DFT results

ZrTi2H3 (space group Pm), Mo substituting for Ti (site 2 of 2), 1 in 8 / SevenNet-l3i5 (machine-learned potential) / substitution energy 1.26 eV
MgCdIn4O8 (space group F-43m, cubic) / PBE / mean electron effective mass 0.18 m_e
diamond cubic Si (space group Fd-3m), (001) surface, 17.8 Å film, hydrogen-capped / optB86b-vdW / computed band gap 0.94 eV; vs observed: bulk Si (diamond, Fd-3m): band gap = 1.14 eV (298 K)
(010) SrCaZn4P4 surface (space group C2/m, monoclinic), 8.0 Å film / PET-OMAD-S (machine-learned potential) / surface energy 0.80 J/m2
LiH2N (space group C2, monoclinic), substitutional Cd on the Li site (4-fold site), 1 in 8 / PBEsol / substitution energy 3.18 eV
Mg5In (space group P-62m), (10-10) surface, 4.8 Å film / r2SCAN (remark: doubtful) / density of states within about 0.2 eV of the Fermi level 0.635 states/eV per atom
(0001) ilmenite-type zinc metatitanate surface, 18.4 Å film / PBEsol / computed smallest direct gap 3.107 eV; vs observed: bulk ZnTiO3 (R-3): band gap = 3.1 eV
NbMoSSe3 (space group P3m1, trigonal), neutral Nb vacancy defect, 24-atom cell / GFN1-xTB (tight binding) (remark: doubtful: the average over energy may be far from the value at the Fermi level itself, and can even change the other way) / density of states within about 0.4 eV of the Fermi level 0.539 states/eV per atom